methylated amorphous SiO2 with 2.8 Si-CH3/nm² and 1.4 OH/nm² (model of SiOCH), reaction [C4H9O3P]H* + RuCp2 → [C4H9O3P]Ru(C5H5)* + CpH (RuCp2 = bis(cyclopentadienyl)ruthenium) at a full inhibitor layer of butylphosphonic acid (bound by BuPO3H2 + OH* → PC4H10O3* + H2O; 0.7 per nm²), 1.45 nm² periodic slab, gas held at 10 Pa by transition-state theory on r2SCAN+rVV10 (remark: not checked against measurements; one patch of a glass that a learned potential made; the slab may have a lower form; with estimated vibrations) -> activation energy of the reaction from the adsorbed state, from the local Arrhenius slope at 250 °C 2.08 eV, log10(ν / s⁻¹) of the reaction out of the adsorbed state at 250 °C 12.0, log10(k/s⁻¹) from the adsorbed state at 250 °C -8.0, log10(k_−1/s⁻¹) for the reverse step at 250 °C 5.7, Arrhenius-form activation energy for release of the gaseous product from the surface at 250 °C 1.15 eV, log10 of the prefactor of desorption of the gaseous product in s⁻¹ at 250 °C 18.6
β-Si3N4(0001) with 6.0 OH/nm² and 6.0 NH/nm², reaction C4H12NSi* + H2O → C4H13NOSi + H* at a full inhibitor layer of bis(dimethylamino)dimethylsilane (bound by SiMe2(NMe2)2 + H* → SiC4H12N* + C2H7N; 2.0 per nm²), 1.50 nm² periodic slab, gas held at 10 Pa by transition-state theory on r2SCAN+rVV10 (remark: this method missed its lab check on layers' densities and losses; the slab has a lower form) -> activation energy of the reaction from the adsorbed state, from the local Arrhenius slope at 250 °C 1.36 eV, log10(ν / s⁻¹) of the reaction out of the adsorbed state at 250 °C 11.8, log10(k/s⁻¹) from the adsorbed state at 250 °C -1.3, log10(k_−1/s⁻¹) for the reverse step at 250 °C -2.0, Arrhenius-form activation energy for release of the gaseous product from the surface at 250 °C 0.89 eV, log10 of the prefactor of desorption of the gaseous product in s⁻¹ at 250 °C 18.0
clean W(110), reaction OctSH → C8H17S* + H* (by S-H scission; OctSH = 1-octanethiol), 1.48 nm² periodic slab, gas held at 10 Pa by transition-state theory on r2SCAN+rVV10 (remark: this method missed its lab check on sticking probabilities; crowded by its periodic images) -> activation energy of the reaction from the adsorbed state, from the local Arrhenius slope at 250 °C 0.24 eV, log10(ν / s⁻¹) of the reaction out of the adsorbed state at 250 °C 12.7, log10(k/s⁻¹) from the adsorbed state at 250 °C 10.3, log10(k_−1/s⁻¹) for the reverse step at 250 °C -5.0, log10 of the probability of reaction per gas-surface collision at 250 °C 0.0